Computed values

- Rb2BiPuSe4 in P2/m, no. 10: r2SCAN+rVV10 ΔE_hull 0.0 meV atom⁻¹, cohesive energy per atom 3.71 eV per atom, volumetric mass density 6.15 g/cm3, formation energy with SOC -1.322 eV per atom
- CaNiCu in Imma, no. 74: r2SCAN average QTAIM atomic volume of Ca 13.0 Å³, average QTAIM atomic volume of Ni 17.6 Å³, average QTAIM atomic volume of Cu 17.0 Å³
- Li3MnPtO6 in C2, no. 5: r2SCAN shifted to the HSE06 gap refractive index along a* (λ = 589 nm) 1.45, RI at 589 nm (along c) 1.98, index of refraction for b-polarized light (589 nm) 2.26
- Pt2Ag2Au3 in C2/m, no. 12: r2SCAN unscreened Drude plasma frequency ħω_p 5.50 eV, minimum unscreened ħω_p over polarizations 5.21 eV, lowest plasmon excitation energy 22.87 eV, −Re(ε)/Im(ε) at a wavelength of 633 nm 0.42, αs (opaque sample) 34 %, luminous transmittance of a 10 nm thick film 25 %